Computed values

Calculations on a neutral lithium-on-germanium antisite defect (LiGe) in wurtz-stannite Li2CdGeS4 (supercell size: 32 atoms, reference: pure elements) with r2SCAN yield a defect formation energy of 3.3 eV. Calculations on a neutral gallium-on-tellurium antisite defect (GaTe) in MgGaAlSe3Te [P1, No. 1] (supercell size: 35 atoms, reference: pure elements) with TPSS (remark: doubtful: it includes the strain energy of another functional's geometry) yield a defect formation energy of 2.5 eV. With SevenNet-l3i5 (machine-learned potential), we obtain for a neutral silver-on-yttrium antisite defect (AgY) in YAgHfS4 [Imma, No. 74] (supercell size: 28 atoms, reference: pure elements) a defect formation energy of 6.1 eV. Calculations on a neutral Sc vacancy in Sc2Rh5AlB2 [P4/mbm] (40-atom cell, from the pure elements) with optB88-vdW (remark: doubtful: it includes the strain energy of another functional's geometry) yield a defect formation energy of 3.7 eV. With HSE06, we obtain for a neutral boron vacancy (VB) (site 2 of 4) in GaB4P4Sb [Imm2, No. 44] (supercell size: 50 atoms, reference: pure elements) (remark: doubtful: it includes the strain energy of another functional's geometry) a defect formation energy of 1.3 eV. With HSE06, we obtain for a neutral F interstitial in Cs2BiF6 [P-3m1] (27-atom cell, from the pure elements) (remark: doubtful: it includes the strain energy of another functional's geometry) a defect formation energy of -2.2 eV. With SG4, we obtain for a neutral niobium-on-tungsten antisite defect (NbW) (site 2 of 3) in NbW7 [R-3m, No. 166] (Nb-rich case, periodic cell with 32 atoms) (remark: doubtful: it includes the strain energy of another functional's geometry) a defect formation energy of -0.3 eV. Calculations on a neutral zinc vacancy (VZn) in LaAgCuZn3 [P-6m2, No. 187] (supercell size: 36 atoms, reference: pure elements) with r2SCAN yield a defect formation energy of 1.3 eV. With HSE06, we obtain for a neutral Sc-on-Ag antisite in ScAgZn2 [Fm-3m] (32-atom cell, from the pure elements) (remark: doubtful: it includes the strain energy of another functional's geometry) a defect formation energy of 0.2 eV. Calculations on the neutral tin self-interstitial (Sn_i) in CaB12Sn [Fm-3m, No. 225] (supercell size: 56 atoms, reference: pure elements) with LDA (remark: doubtful: it includes the strain energy of another functional's geometry) yield a defect formation energy of 4.4 eV. With LDA, we obtain for a neutral iridium vacancy (VIr) (13-fold site) in TaIr3Al2 [P4/mmm, No. 123] (supercell size: 24 atoms, reference: pure elements) (remark: doubtful: it includes the strain energy of another functional's geometry) a defect formation energy of 3.2 eV. With r²SCAN+SOC, we obtain for a neutral copper vacancy (VCu) (next to 8 Al and 3 Pt) in PtNiCu2Al6 [P3m1, No. 156] (supercell size: 30 atoms, reference: pure elements) a defect formation energy of 0.8 eV.